Calculated properties

formula & space group & theory & result \\
\hline
SnSb4Te7 & P-3m1 & r2SCAN+rVV10 & shear modulus G 21.7 GPa; Young's modulus 53.6 GPa; Poisson ratio 0.23; ρ 6.36 g/cm3; bulk modulus B 31.4 GPa; universal anisotropy index (5G_V/G_R + K_V/K_R − 6) 1.7 \\
rhombohedral potassium iridium oxide K₃Ir₂O₆ & #148 & r2SCAN & average Bader volume of K 20.1 Å³; average Bader volume of Ir 12.6 Å³; average Bader volume of O 15.2 Å³ \\